According to r2SCAN+U and HSE06, ZnWF$_6$ in No. 148 has a maximum polar-mode LO frequency ω$_{LO}$ of 638 1/cm.
According to DFT-r2SCAN, SiBPN4 in R3 has a maximum polar-mode LO frequency ω$_{LO}$ of 1538 1/cm.
At the DFT-r2SCAN level, LaGaOS2 in Pca21 shows a maximum polar-mode LO frequency ω$_{LO}$ of 522 1/cm.
According to PBEsol+U, BaYCuFeO$_5$ in No. 99 has a maximum polar-mode LO frequency ω$_{LO}$ of 662 1/cm.
At the DFT-r2SCAN level, RbSm$_3$F$_{10}$ in No. 225 shows a maximum polar-mode LO frequency ω$_{LO}$ of 529 1/cm.
According to r2SCAN and HSE06, Gd$_2$CuO$_4$ in No. 64 has a maximum polar-mode LO frequency ω$_{LO}$ of 637 1/cm.
At the r2SCAN+U and HSE06 level, NH$_4$NaMnP$_2$O$_7$·3H$_2$O in No. 9 shows a maximum polar-mode LO frequency ω$_{LO}$ of 3613 1/cm.
At the r2SCAN+rVV10 and HSE06 level, C$_{22}$H$_{12}$MnO$_8$ in No. 2 shows a maximum polar-mode LO frequency ω$_{LO}$ of 3205 1/cm.
According to r2SCAN and r2SCAN+rVV10, cubic InP in No. 216 has a maximum polar-mode LO frequency ω$_{LO}$ of 342 1/cm. When it is measured, the zone-centre LO phonon is 348 cm⁻¹ (300 K).
According to r2SCAN+U+rVV10 and HSE06, K2WCl6 in C2/m has a maximum polar-mode LO frequency ω$_{LO}$ of 344 1/cm.
According to DFT-r2SCAN, half-Heusler FeZrTe has a maximum polar-mode LO frequency ω$_{LO}$ of 318 1/cm.
At the PBEsol+U level, SrMnSbF in No. 129 shows a maximum polar-mode LO frequency ω$_{LO}$ of 328 1/cm.